SevenNet-0 (machine-learned potential) run on SnNiRhHf (F-43m, no. 216), (110) slab, film thickness 9.0 Å finished: surface energy = 0.9 J/m2
r2SCAN meta-GGA run on Co3Mn2Si (Cmmm, no. 65), (010) slab, film thickness 17.9 Å finished: surface energy = 2.0 J/m2
DFT (PBEsol) run on CoZrGe (Pnma, no. 62), (010) slab, film thickness 7.8 Å finished: surface energy = 2.4 J/m2
r2SCAN+D4 run on Al2GaIn2As5 (Imm2, no. 44), (010) slab, film thickness 4.1 Å finished: surface energy = 0.7 J/m2
SevenNet-l3i5 (machine-learned potential) run on Co5Se8 (F-43m, no. 216), (001) slab, film thickness 14.5 Å finished: surface energy = 0.3 J/m2
r2SCAN+SOC run on Ta2AuAl (P4mm), (110) surface, 10.1 Å film (remark: doubtful: it includes the strain energy of another functional's geometry) finished: surface energy = 2.1 J/m2
N12-SX run on RbKS (Pnma), (100) surface, 12.2 Å film (remark: doubtful: it includes the strain energy of another functional's geometry) finished: surface energy = 0.3 J/m2
r2SCAN meta-GGA run on CrRbI3 (C2/m, no. 12), (100) slab, film thickness 13.6 Å (remark: doubtful: the cell's symmetry or starting geometry may have kept it from a lower structure) finished: surface energy = 0.1 J/m2
r2SCAN+rVV10 run on MgScNi (P-62m), (10-10) surface, 12.1 Å film finished: surface energy = 1.4 J/m2
vdW-DF2 run on CdK2SbH (P21/m, no. 11), (100) slab, film thickness 7.1 Å finished: surface energy = 0.2 J/m2
PET-OMat-S (machine-learned potential) run on SrMgAu2Ga2 (P-3m1), (10-10) surface, 3.9 Å film finished: surface energy = 0.9 J/m2
DFT (PBEsol) run on Al2Ru3Ta (P4/mmm, no. 123), (110) slab, film thickness 8.7 Å finished: surface energy = 2.7 J/m2
MS-PBEl run on Pt3Pd7 (C2/m), (100) surface, 13.7 Å film (remark: doubtful: it includes the strain energy of another functional's geometry) finished: surface energy = 1.9 J/m2
r2SCAN meta-GGA run on CuIr8 (I4/mmm, no. 139), (110) slab, film thickness 11.4 Å finished: surface energy = 3.1 J/m2
N12 run on Ru2Y3Ge4 (C2/m, no. 12), (010) slab, film thickness 8.6 Å (remark: doubtful: it includes the strain energy of another functional's geometry) finished: surface energy = 1.6 J/m2
DFT (PBEsol) run on Pd2Zn5 (P4/mbm), (100) surface, 4.4 Å film finished: surface energy = 1.3 J/m2